Simulation summary

compound & symmetry & case & method & remark & result \\
\hline
cleavage of Al(CH$_3$)$_2$Cl* into Al(CH$_3$)$_2$* + Cl* on an Al$_3$Ta(110) slab terminated by Al and pre-covered by 3.6 N(CH$_3$)$_2$ per nm² & - & slab cell with a surface area of 1.4 nm² & rev-vdW-DF2 & this method missed its lab check on clean surfaces' barriers; the layer rearranges into a higher form than its reference, and a lower one may exist; the clean surface's value is doubtful & TS energy shift, covered minus clean surface, gas-referenced 0.85 eV \\
amorphous In-Ga-Zn oxide (In:Ga:Zn = 3:2:1) & - & O atom (bonded to 1 In, 2 Ga and 1 Zn; to 1 In and 2 Ga without the defect; 3.34 Å from the defect) at an O vacancy (charge +2; the missing O was bonded to 1 In, 1 Ga and 1 Zn; nearest metals Ga at 2.1 Å, Zn at 2.1 Å, In at 2.2 Å, Ga at 3.1 Å and Ga at 3.3 Å) & HSE06 on r²SCAN geometries & such values missed their lab check; a learned potential made the glass & ¹⁷O C_Q 2.37 MHz \\
bare ZrN(100) & - & ordered monolayer of the carboxylic acid C13H26O2 (R-COOH → RCOO* + ½ H2, R = dodecyl), 3.82 molecules per nm², 2 per cell & rev-vdW-DF2 & - & number of gauche defects in the tails 0 per cell; mean number of surface anchoring bonds 2 per molecule; average O–Zr bond length (molecule–surface) 2.21 angstrom \\
monoclinic HfO$_2$ & - & complex of a substitutional Nb impurity at the Hf site and a substitutional Si impurity at the Hf site, charge -2, spin 1/2, about C1 symmetry, nucleus: Hf with 7 O at 2.04 to 2.23 Å, 5.21 Å from the atom with the most spin & PBEsol on HSE06 geometries & hardly checked against measurements for such a metal; may be spin-contaminated; the isotropic part lacks core polarization & Hf-177 isotropic HFCC -15.3 MHz; ¹⁷⁷Hf dipolar HFC A$_{dip}$ (A∥ = A$_{iso}$ + 2A_dip) -0.89 MHz \\
amorphous-phase CaMgSi$_2$O$_6$ & - & one He atom, at one cell's bottleneck, in a ring of 2 Mg, 3 Si and 5 O atoms, centred 1.86 Å from the nearest atom of the undisturbed glass, closest contact He to O 2.12 Å & r²SCAN on r²SCAN+rVV10 geometries & not checked against measurements; a learned potential made the glass & E$_a$ for permeation (highest transition state on the easiest route through the glass vs. the free gas) 1.11 eV; activation energy for diffusion, from the most stable site to the top of the easiest path through the glass 0.96 eV \\
(2×1)-reconstructed silicon (100) surface with one fluorine atom bonded to each dimer atom & - & one impact of a neutral 5 eV F atom, perpendicular incidence, target point 0.1 Å from the highest Si, line 0.59 Å from F lying 1.5 Å above the top and 0.10 Å from Si lying at the top, substrate at 0 K, depth zero at the host's highest atom and negative above it & r²SCAN molecular dynamics & the total energy wasn't well conserved; one trajectory, not a mean & E$_{kin}$,slab(t = 80.2 fs) 4.23 eV; E$_{kin}$,slab(t = 101.6 fs) 4.42 eV; E$_{kin}$,slab(t = 169.9 fs) 2.54 eV; E$_{kin}$,slab(t = 264 fs) 4.65 eV; E$_{kin}$,slab(t = 276.6 fs) 4.07 eV; E$_{kin}$,slab(t = 349.1 fs) 3.49 eV \\
amorphous AlOF model & - & ligand transfer F* + SOCl2 → Cl* + SOFCl, which hands Cl to a top Al atom (originally bonded to 4 F and 2 O), 1.39 nm² slab cell & r²SCAN+rVV10 & one site of one small amorphous model; the starting site has a lower form & ZPE correction to the activation energy from the adsorbed state -0.03 eV; change in zero-point energy from the separated reactants to the transition state 0.02 eV; change in zero-point energy on adsorption, before reaction 0.05 eV; ZPE correction to the reaction energy (separated reactants → separated products) 0.00 eV \\
MgO & Fm-3m & interstitial O, net spin 0 μB at charge 0 and 1 μB at charge -1 & DFT (r2SCAN) & one charge is never the lowest (negative U); from an extrapolated curve; such values missed their lab check & relaxation energy in charge state -1, from the equilibrium geometry of charge state 0 3.25 eV; Huang–Rhys factor in charge state -1, starting from the geometry of charge state 0 43 \\
crystalline InGaZnO$_4$ (R3m) containing 7.7×10²⁰ cm⁻³ of substitutional Ce on 6.25% of the Ga positions & - & crystalline, separate Ga and Zn layers, periodic dopants (q = 0), undoped r2SCAN cell, w/o SOC & TASK on r²SCAN geometries & not checked against measurements; its carriers are neither clearly free nor bound & mean energy of the minority-spin Ce f level in the conduction band (above the valence band edge) 4.50 eV; bottom of the minority-spin Ce f level in the conduction band (above the valence band edge) 4.21 eV; top of the minority-spin Ce f level in the conduction band (above the valence band edge) 5.26 eV; filling of the minority-spin Ce f level in the conduction band 0.0 %; share on Ce of the minority-spin Ce f level in the conduction band 84 % \\
reaction Si(OH)$_3$-OTi(OH)$_3$ + HF (aqueous Si–O cleavage, Ti silicate cluster model) & - & explicit solvation by 3 further H2O, 1 mol dm⁻³ etchant, by an associative mechanism & ωB97M-V/SMD//B3LYP-D4 & this method missed its lab check; includes the metal's uptake of water; the metal may hold too few waters; forms with a further bridge, which can be much lower, were left out & electronic energy change on forming the reactant complex from the isolated reactants -88.7 kJ mol⁻¹; ΔE$_{elec}$ of TS1 (Si-F formation) vs. separated reactants -54.6 kJ mol⁻¹; relative electronic energy of the adduct intermediate (separated reactants set to zero) -85.9 kJ mol⁻¹; electronic energy of the second saddle point (Si-O breaking) relative to the separated-reactant asymptote -48.9 kJ mol⁻¹ \\
Ge(111), with one F on each top Ge atom & - & etch step Br2(g) → Br (on a further Ge) + Br (on the site's own Ge), with the surface's Ge-Ge and Ge-Ge (the named bond) parted (the first reaction of Br2 near the Ge-Ge back bond of (*Ge)2GeF2; once the site has reacted with 1 F2), 1.25 nm² cell & RPBE//r²SCAN+rVV10 & not checked against measurements; an adsorbed atom starts beneath the surface & binding energy of the reactant on the surface before reaction (negative if bound) 0.26 eV; reaction energy from the separated reactants to the product -0.33 eV \\
HfZrO$_4$ & P$\bar{1}$, #2 & Pd at an interstitial site, ordered alloy, at the chemical-potential limit that minimizes the defect formation energy, μ_Pd = 0 eV referenced to the element & r²SCAN with HSE06 band edges & a lower state may be missing; the defect may not keep this charge in a larger cell; not checked against measurements & defect formation energy at the valence band maximum (q = -4) 24.52 eV \\
the gas-phase reaction Mo(N(CH3)2)4 + cyclo[NHSiH2NHSiH2] → Mo(NHSiH2NHSiH2N(CH3)2)(N(CH3)2)3 & - & second reactant: a molecular model of a silazane ring of two Si; surface modeled: silicon nitride & r²SCAN-D4//ωB97X-D3(BJ) & not checked against measurements; a structure keeps a stray imaginary mode; part of the path wasn't followed, so the barrier may be higher; one step's saddle wasn't found in DFT & enthalpy change at 298 K from the separated reactants to the singlet activated complex of step 1 of 2 -1.8 kJ mol⁻¹ \\
CH$_3$OH* dissociation to CH$_3$O* and H* on the PhEt-covered Mo(321) surface (1.2 PhEt/nm²) & - & 1.67 nm² cell, PhEt: ethylbenzene & harmonic transition-state theory on rev-vdW-DF2 & this method missed its lab check on clean surfaces' barriers & decadic logarithm of the forward rate coefficient in s⁻¹ at 200 °C 12.2; decadic logarithm of the forward rate coefficient in s⁻¹ at 300 °C 12.3; decadic logarithm of the forward rate coefficient in s⁻¹ at 400 °C 12.5; log10 of the reverse rate constant in s⁻¹ at 300 °C, per site at unit coverages -4.5 \\
MoP & P-6m2 & O migration by the interstitial mechanism, in the slowest direction, nearly isotropic & PBEsol + harmonic transition-state theory on rescaled r²SCAN geometries and vibrations & not checked against measurements & log₁₀ D (D in m²/s) at 100 °C -36.1; log₁₀ D (D in m²/s) at 400 °C -22.5; log₁₀ D (D in m²/s) at 800 °C -16.2; diffusion E$_a$ (local Arrhenius slope, 400 °C) 2.25 eV; log₁₀[D₀/(m² s⁻¹)] at 400 °C -5.6 \\
Ge$_4$SeS$_3$ & P$\bar{1}$, #2 & substitutional Ta impurity at the Ge site, chemically ordered alloy, 2i site, 3 S neighbors, mean bond length 2.44 Å & r²SCAN+rVV10 with HSE06 band edges & spin-orbit coupling matters here, and is left out; less sure for a partly filled d or f shell; a charge may not be stable & ε(3+/2+) − E$_v$ 0.10 eV; E$_c$ − ε(3+/2+) 1.52 eV; ε(-/2-) − E$_v$ 1.35 eV; E$_c$ − ε(-/2-) 0.26 eV \\
a-InGaZnO (In:Ga:Zn = 2:1:2) & - & hydroxyl's H at interstitial H (charge +1) & DFT (r2SCAN) & such values missed their lab check, which had only other elements; a learned potential made the glass; some sites aren't minima in HSE06; some sites include a lasting rearrangement of the glass & mean abs(C_Q) for ²H over the 6 sites whose O is coordinated to 2 In + 1 Zn 0.212 MHz; mean abs(C_Q) for ²H over the 4 sites whose O is coordinated to 1 In + 1 Zn 0.230 MHz; mean abs(C_Q) for ²H over the 4 sites whose O is coordinated to 1 In + 2 Zn 0.266 MHz \\
otherwise clean Si(001)-2×1 & - & reaction CH3* + H* → CH4(g) (recombinative desorption) at facing atoms of two dimer rows (Ge-CH3 and Ge-H), 2.36 nm² cell & RPBE//r²SCAN+rVV10 & not checked against measurements; a bare dimer is flat rather than buckled in some state; a state with two lone dangling bonds may have a lower, spin-polarized form & ΔE to the non-interacting products (reaction energy) -0.05 eV \\
antipolar orthorhombic (Pbca) HfO$_2$ co-doped with 12.5 cat.% Sc and 6.25 cat.% Mo & - & zero stress, one Hf$_{26}$Sc$_4$Mo$_2$O$_{64}$ special quasirandom structure (SQS) & DFT (PBEsol) & not checked against measurements & smallest pseudocubic lattice constant 4.978 angstrom; intermediate pseudo-cubic cell parameter 5.034 angstrom; largest of the three pseudocubic cell lengths 5.205 angstrom \\
InGaZnO4 (R3m) with V on 11.1% of the Ga sites (1.4×10²¹ cm⁻³) & - & crystal with Ga and Zn in separate layers, periodic array of neutral dopants, at the undoped r2SCAN lattice, site symmetry m, no spin-orbit coupling & TASK on r²SCAN geometries & not checked against measurements; another form is close in energy, and other methods may prefer it & second-lowest majority-spin V d conduction-band level, mean energy above the VBM 5.54 eV; bottom of the second-lowest majority-spin V d level in the conduction band above the valence band edge 5.24 eV; highest energy of the second majority-spin V d-like level from the bottom in the conduction band above the top of the valence band 6.11 eV; vanadium (V) d level filling, second-lowest majority-spin level in the conduction band 0.0 %; V weight of the second-lowest majority-spin V d level in the CB 47 % \\
HfN & Fm$\bar{3}$m, #225 & C_N at the (111) CTB with a cation twin plane & RPBE on r²SCAN geometries & not checked against measurements; the reference site may not be converged & segregation energy at the site closest to the fault plane (negative = bound) 0.130 eV; ΔE$_{seg}$ (most favorable site near the fault, negative = segregation favored) -0.025 eV \\
SiH$_2$Cl$_2$ on N(CH$_3$)$_2$-covered, Si-terminated TaSi$_2$(10$\bar{1}$2) (N(CH$_3$)$_2$ coverage 3.9 nm⁻²) & - & slab cell with a surface area of 1.53 nm² & optB88-vdW//rev-vdW-DF2 & a rough estimate, and no saddle & energy required to push the molecule through the adsorbed layer, relative to the gas 0.38 eV \\
a-SiO$_2$ (4.1 OH/nm²) & - & reaction O-H* + SiI4 → O-SiI3* + HI (first ligand exchange), A$_{cell}$ = 1.45 nm² & HSE06-D3(BJ)//r²SCAN+rVV10 with a ωB97M-V cluster correction & not checked against measurements; one patch of a glass that a learned potential made & reactant E$_{ad}$ (negative for exothermic adsorption) -1.11 eV; reaction energy from separated reactants to separated products -0.75 eV; energy of the adsorbed products relative to the separated reactants, prior to desorption -1.02 eV; ΔE$_{des}$ (gaseous product) 0.27 eV \\
gaseous POI2 & - & name: diiodooxophosphorus & binary-encounter-Bethe (BEB) theory on Hartree-Fock orbitals with an ωB97M-V threshold & this method missed its lab check & maximum total EI cross section 13.6 Å² \\